Compound & Symmetry & System & Functional & Remark & Result \\
\hline
single Pt dopant replacing a host atom 3.9 Å under the Pd(100) surface & - & - & rev-vdW-DF2 & - & perpendicular height of platinum measured from the outermost atoms of the clean surface -3.87 Å; Δr(Pt) relative to the lattice site 0.01 Å; Pt–Pd nearest-neighbour distance 2.76 Å; Bader charge on Pt -0.15 e; largest atomic displacement in the host lattice 0.02 Å \\
the gas-phase dissociation WFCl4⁺ → WFCl3 + Cl⁺ & - & - & ωB97M-V//ωB97X-D3(BJ) & not checked against measurements & ΔE_diss(0 K) 7.11 eV \\
OH/NH-covered β-Si3N4(0001), with 6.0 OH nm⁻² and 6.0 NH nm⁻² & - & bis(ethylcyclopentadienyl)ruthenium adsorbed on a full inhibitor layer of bis(dimethylamino)dimethylsilane (bound by SiMe2(NMe2)2 + H* → SiC4H12N* + C2H7N; 2.0 per nm²), less one molecule per cell,, 1.50 nm² surface unit cell, gas-phase pressure of 10 Pa & transition-state theory on rev-vdW-DF2//r2SCAN+rVV10 & not checked against measurements; the slab has a lower form; with estimated vibrations & log10(equilibrium coverage) of the molecularly adsorbed species at 250 °C, as a fraction of sites and with reactions neglected -5.0 \\
monoclinic (P21/c) HfO2 with Sr on 3.12% of the cation sites and compensating vacancies on 1.56% of the O sites & - & clamped to the polar phase's (111) plane at +1% biaxial strain, in its own lowest orientation, one quasi-random Hf31SrO63 cell & LDA & not checked against measurements & calculated energy band gap (counting any defect levels) 3.59 eV \\
diffusion of subsurface N toward the Ru(0001) surface & - & subsurface (up to 2.15 Å deep) → surface, most stable site of each, for the weakest-bound N at 10.5 atoms/nm² (6/cell), others still adsorbed & RPBE on rescaled rev-vdW-DF2 geometries & not checked against measurements & effective barrier for the overall process, ZPE not included 1.20 eV \\
short-circuited Pt(111)/wurtzite AlN(0001)/Pt(111) capacitor & - & film thickness 8 cation planes, face-centered cubic platinum strained in-plane to match the film, atomically sharp interfaces, single-domain state & self-consistent HSE06 on r2SCAN+rVV10 geometries & the same calculation in HSE06 missed its lab check; an electrode reconstructed; a hybrid is unreliable in the metal & conduction-band offset from the electrode Fermi level (P away from the interface) 3.88 eV; φBn at the interface where P points from the film into the electrode 3.77 eV; EF − EV at the interface that the polarisation points away from 1.79 eV; hole barrier height for polarization directed toward the interface 1.89 eV \\
regular Si-Si bond with added 2 H near the interface of SiO2 on Si(001) & - & 0.2 Å into the a-SiO2 from interface 2 & HSE06 & one site in one model; one charge is only metastable; the passivant doesn't stay bonded at the defect; this method missed its lab check & (+2/0) charge transition level above the Si VBM -0.54 eV \\
bare molybdenum(110) & - & reaction ZnEt2 → C4H9Zn* + H* (by C-H scission; ZnEt2 = diethylzinc), 1.12 nm² supercell & optB88-vdW//r2SCAN+rVV10 & r2SCAN+rVV10 missed its lab check on barriers & transition-state energy relative to the adsorbed state 0.28 eV; ΔE‡ relative to the separated reactants -1.40 eV \\
CH3CCC adsorbed on Co/Si-terminated CoSi2(110) & - & - & rev-vdW-DF2 & this method missed its lab check & formation energy (reference species: CH4(g), H2(g)) 4.87 eV \\
the gas-phase reaction MoOCl4 + Si(OSiH3)3 → MoCl4 + Si(O)(OSiH3)3 & - & second reactant: a molecular model of an E′ centre, which is a threefold Si with an unpaired electron; surface modeled: silica & ωB97M-V//ωB97X-D3(BJ) & not checked against measurements; the pair has a much lower bound form, so the molecule may stay on the site instead & heat of reaction ΔH at 298 K -83.7 kJ mol⁻¹; free enthalpy of reaction ΔrG at 100 °C and 1 bar -91.0 kJ mol⁻¹; free enthalpy of reaction ΔrG at 200 °C and 1 bar -92.3 kJ mol⁻¹; free enthalpy of reaction ΔrG at 300 °C and 1 bar -93.6 kJ mol⁻¹; free enthalpy of reaction ΔrG at 400 °C and 1 bar -94.7 kJ mol⁻¹ \\
alpha-quartz SiO2 & P3221, trigonal & N_O–Na_i pair, charge +1, C1 symmetry, local vibrational mode: the highest of 2, an asymmetric Si-N-Si stretch, in a phonon gap & r2SCAN & - & fractional contribution of the defect's nitrogen atom to the kinetic energy of the mode 0.34; squared amplitude of the normalized mass-weighted eigenvector on an O atom close to the defect 0.30; kinetic energy distribution (KED) fraction for one silicon atom 1.72 Å from the defect's nitrogen 0.05; kinetic energy distribution (KED) fraction for one silicon atom 1.73 Å from the defect's nitrogen 0.04; vibration angle of the defect's N atom with respect to the c-axis 57 deg \\
aqueous half-reaction [Pd(OH)4(H2O)2] + 2 H⁺ + 2 e⁻ ⇌ [Pd(OH)2(H2O)2] + 2 H2O & - & - & ωB97M-V/SMD//B3LYP-D4 with no outer waters & this method missed its lab check; the method's mean absolute error on like measurements is 0.49 V & standard reduction potential E° versus the standard hydrogen electrode 1.66 V \\